gaseous ZrF3Cl, name: chlorotrifluorozirconium | binary-encounter-Bethe (BEB) theory on G0W0 levels//ωB97X-D3(BJ) (remark: not checked against measurements) | total electron-impact ionization cross section at 200 eV 8.93 Å² | total electron-impact ionization cross section at 500 eV 5.66 Å² | total electron-impact ionization cross section at 1000 eV 3.54 Å²
gaseous InF3(OMe2), name: (dimethyl ether)trifluoroindium | binary-encounter-Bethe (BEB) theory on G0W0 levels//ωB97X-D3(BJ) (remark: not checked against measurements) | total electron-impact ionization cross section at 200 eV 13.1 Å² | total electron-impact ionization cross section at 500 eV 8.42 Å² | total electron-impact ionization cross section at 1000 eV 5.32 Å²
gaseous SnF4(NCMe), name: (acetonitrile)tetrafluorotin | binary-encounter-Bethe (BEB) theory on G0W0 levels//ωB97X-D3(BJ) (remark: not checked against measurements) | total electron-impact ionization cross section at 200 eV 11.9 Å² | total electron-impact ionization cross section at 500 eV 7.61 Å² | total electron-impact ionization cross section at 1000 eV 4.77 Å²
gaseous ClF3, name: chlorine trifluoride | binary-encounter-Bethe (BEB) theory on G0W0 levels//ωB97X-D3(BJ) (remark: not checked against measurements) | total electron-impact ionization cross section at 200 eV 6.03 Å² | total electron-impact ionization cross section at 500 eV 3.95 Å² | total electron-impact ionization cross section at 1000 eV 2.50 Å²
gaseous NbF5(OH2), name: aquapentafluoroniobium | binary-encounter-Bethe (BEB) theory on G0W0 levels//ωB97X-D3(BJ) (remark: not checked against measurements) | total electron-impact ionization cross section at 200 eV 11.1 Å² | total electron-impact ionization cross section at 500 eV 7.37 Å² | total electron-impact ionization cross section at 1000 eV 4.69 Å²